formula, symmetry, system, functional, remark, result
"Cmcm HfSi2(010) on P42/nmc HfO2(101), fit 4", -, -, r2SCAN+rVV10, -, shortest distance across 1.98 Å; interface dipole 0.127 eV
NbSi2(10-10)/CaHCl(001) interface, -, -, r2SCAN+rVV10, -, shortest distance across 2.63 Å; interface dipole 0.151 eV
SrMg(100)/YF3(010) interface, -, -, r2SCAN+rVV10, this method failed a lab check: work of separation, work of separation 0.493 J/m²
W(110)/ZnGa2O4(001) stack, -, -, r2SCAN+rVV10, -, spacing 1.89 Å
"interface of InAlAs (In content 87.5%) with GaSb, coherently strained to (001)-oriented GaSb", -, -, HSE06 with spin–orbit coupling, -, electron barrier from the first layer into the second 0.726 eV; hole barrier from the first layer into the second -0.585 eV; computed first layer's gap 0.448 eV; computed second layer's gap 0.589 eV
PdCoO2(01-15)/Bi2Se3(0001) interface, -, -, r2SCAN+rVV10, -, shortest distance across 2.35 Å; interface dipole -0.897 eV
"LaOCl(001)/InP(110), lattice match 2", -, -, r2SCAN+rVV10 with HSE06 band edges, -, valence offset (film less substrate) -2.57 eV; conduction offset (film less substrate) 1.65 eV
"Zr(0001)/Hf(0001) interface, lattice match 3", -, -, r2SCAN+rVV10, -, work of separation 3.75 J/m²; shortest distance across 2.86 Å; contact potential -0.218 eV
orthorhombic La2GeAs, Cmcm, (101) face, DFT-r2SCAN, -, surface energy 0.7 J/m²
c-BN(110)/AlP(110) interface, -, -, r2SCAN+rVV10, -, work of separation 0.572 J/m²; shortest distance across 1.99 Å; interface dipole 0.133 eV
In–AlGaSb2(001) interface, -, -, DFT-r2SCAN, -, interface energy 0.280 J/m²
"I-4 ZnGa2Se4(001) on Fm-3m BaO(100), fit 2", -, -, r2SCAN+rVV10, -, work of separation 1.40 J/m²; shortest distance across 1.84 Å; interface dipole 2.38 eV
HfTe3(001)/TiC(100) interface, -, -, r2SCAN+rVV10, -, work of separation 0.568 J/m²; shortest distance across 3.06 Å; contact potential 0.256 eV
Fe2B(001)/AuZn(100) interface, -, -, r2SCAN+rVV10, -, work of separation 3.20 J/m²; shortest distance across 2.22 Å; contact potential 0.337 eV
ZrNCl monolayer/Os(0001) interface, -, -, r2SCAN+rVV10, -, unrelaxed work of separation 0.345 J/m²; spacing 3.49 Å; work function of the contact 5.44 eV; change of vacuum level on adding the sheet -0.558 eV
Si(100)/PtGeSe(010), -, -, r2SCAN+rVV10 with HSE06 band edges, -, valence offset (film less substrate) 0.357 eV; conduction offset (film less substrate) 0.575 eV
Er3Si5–ZnTe(001) interface, -, -, r2SCAN with HSE06 band edges, this method failed a lab check: a barrier's change between two contacts on one III–V crystal; this method failed a lab check: a barrier's change between two nitrides or other such compounds on Si or Ge; 4f levels left out, electron barrier 0.807 eV; hole barrier 1.15 eV
ZrN(100)/Cs2ZrCl6(100) interface, -, -, r2SCAN+rVV10 with HSE06 band edges, this method failed a lab check: a barrier's change between two metals on one substrate, electron barrier 0.422 eV; hole barrier 4.50 eV
Pnma FeB(001) on Fm-3m Cu(100), -, -, r2SCAN+rVV10, -, work of separation 3.43 J/m²; shortest distance across 2.03 Å; contact potential 0.169 eV
YOI on phosphorene, -, -, r2SCAN+rVV10 with HSE06 band edges, this method failed a lab check: barrier for holes, hole barrier from the lower sheet into the upper 1.49 eV
BN on In2Se3-oct, -, -, HSE06 with r2SCAN's spin-orbit shift, -, computed lower sheet's gap 1.50 eV; computed upper sheet's gap 5.65 eV
Cu(111)/K2UO4(001) interface, -, -, r2SCAN+rVV10 with HSE06 band edges, this method failed a lab check: a barrier's change between two metals on one substrate, electron barrier 0.857 eV; hole barrier 2.43 eV
"Nb3Sn(110)/cubic HfO2(110) interface, lattice match 2", -, -, r2SCAN+rVV10, this method failed a lab check: work of separation, work of separation 2.31 J/m²
CuTe(001)/BeSe(110) interface, -, -, r2SCAN+rVV10, -, shortest distance across 3.66 Å; interface dipole -0.0431 eV